Ti2NbGe2 (#127), neutral Nb-on-Ti antisite defect (Nb_{Ti}), cell size N_atoms = 40
functional: hybrid DFT (HSE06)
density of states within about 0.4 eV of the Fermi energy: 0.368 states/eV per atom

PtAu2 (#139)
functional: optB86b-vdW
density of states within about 0.4 eV of the Fermi energy: 0.492 states/eV per atom

Nb4N5 (#87)
functional: DFT (LDA)
density of states within about 0.4 eV of the Fermi energy: 0.249 states/eV per atom

K2NbRuO6 (Fm-3m), neutral H interstitial, 40-atom cell
functional: DFT (PBEsol)
density of states within about 0.4 eV of the Fermi energy: 0.463 states/eV per atom

LaY2In (I-4m2)
functional: DFT (LDA)
density of states within about 0.4 eV of the Fermi energy: 1.194 states/eV per atom

Ta2MoAlN2 (#11), Ta-site Zr (Zr_{Ta}) (site 1 of 2), sublattice concentration 1/8
functional: DFT (r2SCAN)
density of states within about 0.4 eV of the Fermi energy: 0.337 states/eV per atom

TiFe4Zn (#216), Zn-site Ag (Ag_{Zn}), sublattice concentration 1/4
functional: DFT (PBEsol)
remark: doubtful
density of states within about 0.4 eV of the Fermi energy: 0.826 states/eV per atom
DOS spin polarization near EF: -1.04 %
cell spin magnetic moment: 22.68 μB
maximum local spin moment: 1.654 μB

Ta3W3Mo2 (#2)
functional: BEEF-vdW
density of states within about 0.4 eV of the Fermi energy: 0.539 states/eV per atom

YbPt2 (Fd-3m)
functional: DFT (r2SCAN)
remark: doubtful
density of states within about 0.4 eV of the Fermi energy: 4.349 states/eV per atom

YPt3Ni2 (#191), Ni-site Fe (Fe_{Ni}), sublattice concentration 1/12
functional: DFT (PBEsol)
density of states within about 0.4 eV of the Fermi energy: 0.880 states/eV per atom
DOS spin polarization near EF: -3.60 %
cell spin magnetic moment: 2.816 μB
maximum local spin moment: 2.742 μB

La2Au3GaAl4 (P-4m2), Sn substituting for Al (site 2 of 3), 25% Sn
functional: hybrid DFT (HSE06)
density of states within about 0.4 eV of the Fermi energy: 0.286 states/eV per atom

Nb3Se2, nanosheet
functional: DFT (r2SCAN)
remark: doubtful
density of states within about 0.4 eV of the Fermi energy: 0.413 states/eV per atom

Zr2Ti3Si4 (#14), Si-site In (In_{Si}) (next to 1 Si, 5 Ti and 3 Zr), sublattice concentration 1/16
functional: vdW-DF-C09
density of states within about 0.4 eV of the Fermi energy: 0.657 states/eV per atom

HfZr7N8 (#187)
functional: WC
density of states within about 0.4 eV of the Fermi energy: 0.275 states/eV per atom

Ti5Nb3C2N6 (#6), Nb-site Sb (Sb_{Nb}) (next to 1 C and 5 N), sublattice concentration 1/6
functional: DFT (PBEsol)
density of states within about 0.4 eV of the Fermi energy: 0.395 states/eV per atom

CuCd6InO8 (#111), neutral interstitial Li atom (Li_{i}), cell size N_atoms = 32
functional: DFT (PBEsol)
density of states within about 0.4 eV of the Fermi energy: 0.138 states/eV per atom
cell spin magnetic moment: 0.000 μB
maximum local spin moment: 0.000 μB